With PBEsol, we obtain for ordered La2S0.5Se2.5 (Immm) a ΔEf of -2.0 eV atom⁻¹.
Calculations on V5Re6Si (Cmmm) with PBEsol yield a ΔEf of -0.3 eV atom⁻¹.